{"compound": "K3Au5In", "space_group": "Imma", "system": "r2SCAN structure, axes a < c < b", "method": "HSE06", "product ρλ of resistivity and mean free path (constant mean free path, along a) [×10⁻¹⁶ Ω m²]": 28.5, "product ρλ of resistivity and mean free path (constant mean free path, along b) [×10⁻¹⁶ Ω m²]": 44.8, "product ρλ of resistivity and mean free path (constant mean free path, along c) [×10⁻¹⁶ Ω m²]": 45.5, "product ρλ of resistivity and mean free path (constant mean free path, from the conductivity's mean over directions) [×10⁻¹⁶ Ω m²]": 37.8}
{"compound": "Cu2 K1 Se2", "space_group": "I4/mmm, no. 139", "system": "r2SCAN-optimized geometry", "method": "r2SCAN", "product ρλ of resistivity and mean free path (constant mean free path, along a) [×10⁻¹⁶ Ω m²]": 17.6, "product ρλ of resistivity and mean free path (constant mean free path, along c) [×10⁻¹⁶ Ω m²]": 94.2, "product ρλ of resistivity and mean free path (constant mean free path, from the conductivity's mean over directions) [×10⁻¹⁶ Ω m²]": 24.1}
{"compound": "S-phase Al₂CuMg", "method": "LAK", "remark": "not checked against measurements", "product ρλ of resistivity and mean free path (constant mean free path, along a) [×10⁻¹⁶ Ω m²]": 11.2, "product ρλ of resistivity and mean free path (constant mean free path, along b) [×10⁻¹⁶ Ω m²]": 16.3, "product ρλ of resistivity and mean free path (constant mean free path, along c) [×10⁻¹⁶ Ω m²]": 10.4, "product ρλ of resistivity and mean free path (constant mean free path, averaged over directions) [×10⁻¹⁶ Ω m²]": 12.2}
{"compound": "Ge3 Pd1 Sr1", "space_group": "I4mm, no. 107", "system": "r2SCAN-optimized geometry", "method": "LAK", "product ρλ of resistivity and mean free path (constant mean free path, along a) [×10⁻¹⁶ Ω m²]": 13.6, "product ρλ of resistivity and mean free path (constant mean free path, along c) [×10⁻¹⁶ Ω m²]": 20.5, "product ρλ of resistivity and mean free path (constant mean free path, from the conductivity's mean over directions) [×10⁻¹⁶ Ω m²]": 15.3}
{"compound": "Ti₂PbC MAX phase", "method": "TASK", "remark": "not checked against measurements", "product ρλ of resistivity and mean free path (constant mean free path, along a) [×10⁻¹⁶ Ω m²]": 9.58, "product ρλ of resistivity and mean free path (constant mean free path, along c) [×10⁻¹⁶ Ω m²]": 37.1, "product ρλ of resistivity and mean free path (constant mean free path, averaged over directions) [×10⁻¹⁶ Ω m²]": 12.7}
{"compound": "B20 PtAl", "space_group": "P213", "method": "RPBE", "remark": "not checked against measurements", "product ρλ of resistivity and mean free path (constant mean free path) [×10⁻¹⁶ Ω m²]": 33.0}
{"compound": "NiAs-type NiBi", "space_group": "P63/mmc", "system": "r2SCAN structure", "method": "PBEsol", "product ρλ of resistivity and mean free path (constant mean free path, along a) [×10⁻¹⁶ Ω m²]": 8.18, "product ρλ of resistivity and mean free path (constant mean free path, along c) [×10⁻¹⁶ Ω m²]": 10.8, "product ρλ of resistivity and mean free path (constant mean free path, from the conductivity's mean over directions) [×10⁻¹⁶ Ω m²]": 8.90}
{"compound": "L21 Ni₂TaAl", "system": "r2SCAN-optimized geometry", "method": "HSE06", "remark": "the lattice has imaginary phonons at 295 K in one or more functionals", "product ρλ of resistivity and mean free path (constant mean free path) [×10⁻¹⁶ Ω m²]": 13.2}
{"compound": "TiAl3-type TaNi₃", "method": "HSE06", "remark": "not checked against measurements", "product ρλ of resistivity and mean free path (constant mean free path, along a) [×10⁻¹⁶ Ω m²]": 11.8, "product ρλ of resistivity and mean free path (constant mean free path, along c) [×10⁻¹⁶ Ω m²]": 18.4, "product ρλ of resistivity and mean free path (constant mean free path, averaged over directions) [×10⁻¹⁶ Ω m²]": 13.4}
{"compound": "monoclinic niobium ditelluride", "space_group": "C2/m, no. 12", "system": "r²SCAN geometry, b < c < a setting", "method": "PBEsol", "remark": "without dispersion, so weakly bound layers or chains may lie too far apart", "product ρλ of resistivity and mean free path (constant mean free path, from the conductivity's mean over directions) [×10⁻¹⁶ Ω m²]": 41.9}
{"compound": "S2 Ta3", "space_group": "Aem2, no. 39", "system": "r2SCAN-relaxed structure, c < a < b", "method": "r2SCAN + spin-orbit coupling", "remark": "its Fermi surface is small, so slight doping could change this greatly", "product ρλ of resistivity and mean free path (constant mean free path, along a) [×10⁻¹⁶ Ω m²]": 234, "product ρλ of resistivity and mean free path (constant mean free path, along b) [×10⁻¹⁶ Ω m²]": 888, "product ρλ of resistivity and mean free path (constant mean free path, along c) [×10⁻¹⁶ Ω m²]": 288, "product ρλ of resistivity and mean free path (constant mean free path, from the conductivity's mean over directions) [×10⁻¹⁶ Ω m²]": 338}
{"compound": "Ca3 N1 Tl1", "space_group": "Pm-3m, no. 221", "system": "r2SCAN-optimized geometry", "method": "HSE06", "product ρλ of resistivity and mean free path (constant mean free path) [×10⁻¹⁶ Ω m²]": 17.0}
{"compound": "Ir1 Zr1", "space_group": "Cmcm, no. 63", "system": "relaxed using the r2SCAN functional, a the shortest axis and b the longest", "method": "HSE06", "product ρλ of resistivity and mean free path (constant mean free path, along a) [×10⁻¹⁶ Ω m²]": 9.91, "product ρλ of resistivity and mean free path (constant mean free path, along b) [×10⁻¹⁶ Ω m²]": 59.6, "product ρλ of resistivity and mean free path (constant mean free path, along c) [×10⁻¹⁶ Ω m²]": 22.3, "product ρλ of resistivity and mean free path (constant mean free path, from the conductivity's mean over directions) [×10⁻¹⁶ Ω m²]": 18.5}
{"compound": "Be1 Ta2", "space_group": "I4/mcm, no. 140", "method": "RPBE", "remark": "not checked against measurements", "product ρλ of resistivity and mean free path (constant mean free path, along a) [×10⁻¹⁶ Ω m²]": 14.0, "product ρλ of resistivity and mean free path (constant mean free path, along c) [×10⁻¹⁶ Ω m²]": 9.07, "product ρλ of resistivity and mean free path (constant mean free path, averaged over directions) [×10⁻¹⁶ Ω m²]": 11.8}
{"compound": "Ti₂CS MAX phase", "system": "r2SCAN-optimized geometry", "method": "LAK", "product ρλ of resistivity and mean free path (constant mean free path, along a) [×10⁻¹⁶ Ω m²]": 25.6, "product ρλ of resistivity and mean free path (constant mean free path, along c) [×10⁻¹⁶ Ω m²]": 37.0, "product ρλ of resistivity and mean free path (constant mean free path, from the conductivity's mean over directions) [×10⁻¹⁶ Ω m²]": 28.6}
{"compound": "LuSi (lutetium monosilicide)", "space_group": "Cmcm, no. 63", "system": "r2SCAN-relaxed structure, c < a < b", "method": "r2SCAN", "product ρλ of resistivity and mean free path (constant mean free path, along a) [×10⁻¹⁶ Ω m²]": 46.5, "product ρλ of resistivity and mean free path (constant mean free path, along b) [×10⁻¹⁶ Ω m²]": 31.3, "product ρλ of resistivity and mean free path (constant mean free path, along c) [×10⁻¹⁶ Ω m²]": 7.45, "product ρλ of resistivity and mean free path (constant mean free path, from the conductivity's mean over directions) [×10⁻¹⁶ Ω m²]": 16.0}
{"compound": "TaCr2", "space_group": "P63/mmc", "system": "r2SCAN structure", "method": "r2SCAN", "product ρλ of resistivity and mean free path (constant mean free path, along a) [×10⁻¹⁶ Ω m²]": 15.5, "product ρλ of resistivity and mean free path (constant mean free path, along c) [×10⁻¹⁶ Ω m²]": 10.5, "product ρλ of resistivity and mean free path (constant mean free path, from the conductivity's mean over directions) [×10⁻¹⁶ Ω m²]": 13.3}
{"compound": "Ir2 La3", "space_group": "R-3, no. 148", "system": "r2SCAN-optimized geometry", "method": "r2SCAN + spin-orbit coupling", "remark": "the structure isn't fully relaxed", "product ρλ of resistivity and mean free path (constant mean free path, along a) [×10⁻¹⁶ Ω m²]": 35.0, "product ρλ of resistivity and mean free path (constant mean free path, along c) [×10⁻¹⁶ Ω m²]": 41.5, "product ρλ of resistivity and mean free path (constant mean free path, from the conductivity's mean over directions) [×10⁻¹⁶ Ω m²]": 36.9}
{"compound": "Cu3Au-type Pt₃In", "system": "r2SCAN-optimized geometry", "method": "HSE06", "product ρλ of resistivity and mean free path (constant mean free path) [×10⁻¹⁶ Ω m²]": 10.2}
{"compound": "Ca1 Pd5", "space_group": "P6/mmm, no. 191", "method": "TASK", "remark": "not checked against measurements", "product ρλ of resistivity and mean free path (constant mean free path, along a) [×10⁻¹⁶ Ω m²]": 12.7, "product ρλ of resistivity and mean free path (constant mean free path, along c) [×10⁻¹⁶ Ω m²]": 6.80, "product ρλ of resistivity and mean free path (constant mean free path, averaged over directions) [×10⁻¹⁶ Ω m²]": 9.83}
{"compound": "rock-salt ZrN", "space_group": "Fm-3m", "method": "r2SCAN", "remark": "not checked against measurements; the phonons aren't converged", "product ρλ of resistivity and mean free path (constant mean free path) [×10⁻¹⁶ Ω m²]": 6.68}
{"compound": "B2 Os1 Y1", "space_group": "Pnma, no. 62", "system": "r2SCAN-relaxed structure, b < a < c", "method": "HSE06", "product ρλ of resistivity and mean free path (constant mean free path, along a) [×10⁻¹⁶ Ω m²]": 36.5, "product ρλ of resistivity and mean free path (constant mean free path, along b) [×10⁻¹⁶ Ω m²]": 46.4, "product ρλ of resistivity and mean free path (constant mean free path, along c) [×10⁻¹⁶ Ω m²]": 52.6, "product ρλ of resistivity and mean free path (constant mean free path, from the conductivity's mean over directions) [×10⁻¹⁶ Ω m²]": 44.2}
{"compound": "rock-salt scandium phosphide", "space_group": "Fm-3m, no. 225", "system": "r2SCAN-optimized geometry", "method": "HSE06", "product ρλ of resistivity and mean free path (constant mean free path) [×10⁻¹⁶ Ω m²]": 61.3}
{"compound": "B1 Ir3 Sc1", "space_group": "Pm-3m, no. 221", "system": "r2SCAN-optimized geometry", "method": "HSE06", "product ρλ of resistivity and mean free path (constant mean free path) [×10⁻¹⁶ Ω m²]": 15.2}